Computed values

Li₇US₆ [R3]; r²SCAN; energy above the hull (EAH): 19 meV/atom; crystal binding energy relative to isolated atoms: 3.99 eV per atom; mass density: 3.06 g cm⁻³; spin-orbit-corrected formation energy per atom: -1.548 eV per atom